Simulation summary

## OH-terminated amorphous SiO2 (4.1 OH nm⁻²), band of the bend of OH bonded to Si (one mode per cell) at the reacting site after the step O-H* + SiMe3Cl → O-SiMe2Cl* + CH4, cell area 1.5 nm²
r²SCAN+rVV10 results
remark: not checked against measurements; one small patch, and a learned potential made the glass; the product may have lower forms
I_IR per cell (E ⊥ surface): 11 km/mol

## 4H-SiC(0001) with one Si–H bond at every outermost Si atom, band of the bend of SiH bonded to three C (24 modes per cell), cell area 1.0 nm²
r²SCAN+rVV10 results
remark: not checked against measurements
I_IR per cell (E ⊥ surface): 0.0 km/mol

## otherwise hydrogen-saturated 2×1 silicon (001) surface, band of the umbrella of SiH3 bonded to Si (one mode per cell) at the reacting site after the step Si2H6(g) → Si2H5* + H* (at the two atoms of one dimer (bare Si and bare Ge)), cell area 2.4 nm²
GGA-PBEsol results
remark: not checked against measurements; the product may have lower forms; rough, from few k-points
IR intensity per cell summed over both in-plane directions: 320 km/mol

## Ge(100)-(2×1), with one OH and one H on each dimer, and every OH on the same side of the row, band of the Ge-H stretch of GeH bonded to three Ge (one mode per cell) at the reacting site before the step O-H* + MoO2Cl2 → O-MoO2Cl* + HCl, 1.3 nm² cell
r²SCAN+rVV10 results
remark: not checked against measurements; this method's intensities are noisy on Si and Ge, and weak ones by twofold or more
I_IR per cell (E ⊥ surface): 23 km/mol

## AlN(10-10), with one NH2 on each top Al and one H on each top N, band of the Al-N stretch of NH2 bonded to Al (mixed with the motion of the slab's own bonds; one mode per cell) at the reacting site after the step N-H* + SiMe3(NMe2) → N-SiMe3* + HNMe2, 0.9 nm² cell
GGA-PBEsol results
remark: not checked against measurements; the product may have lower forms
I_IR per cell (E ⊥ surface): 17 km/mol

## β-Si3N4(0001) with 6.0 NH2 and 6.0 NH per nm², band of the bend of NH bonded to two Si (the 2nd highest in wavenumber of 4 such; one mode per cell) at the reacting site after the step N-HfCl3* + NH3 → N-HfCl2(NH2)* + HCl (earlier: HfCl4 binds at N-H and loses Cl as HCl), 1.5 nm² cell
GGA-PBEsol results
remark: not checked against measurements; the product may have lower forms
I_IR per cell (E ⊥ surface): 2.1 km/mol

## a-Si2N2O surface (1.7 NH2 nm⁻², 3.4 OH nm⁻², 3.4 NH nm⁻²), band of the O-H stretch of OH bonded to Si (the lower in wavenumber of 2 such; one mode per cell), cell area 1.2 nm²
GGA-PBEsol results
remark: not checked against measurements; one small patch, and a learned potential made the glass; rough, from few k-points
IR intensity per cell summed over both in-plane directions: 590 km/mol

## hydroxylated monoclinic HfO2(001), with 7.6 bridging OH per nm², band of the bend of OH bonded to two Hf (the highest in wavenumber of 3 such; 3 modes per cell) at the reacting site before the step O-H* + HfCl4 → O-HfCl3* + HCl, 1.1 nm² cell
rev-vdW-DF2 results
remark: not checked against measurements
I_IR per cell (E ⊥ surface): 2.4 km/mol

## OH-terminated α-Al2O3(0001) with 15.3 bridging OH nm⁻², band of the O-H stretch of hydrogen-bonded OH bonded to two Al and Hf (the lower in wavenumber of 2 such; one mode per cell) at the reacting site after the step O-HfCl3* + H2O → O-HfCl2(OH)* + HCl (earlier: HfCl4 binds at O-H and loses Cl as HCl), cell area 1.4 nm²
GGA-PBEsol results
remark: not checked against measurements; the product may have lower forms; rough, from few k-points
IR intensity per cell summed over both in-plane directions: 1200 km/mol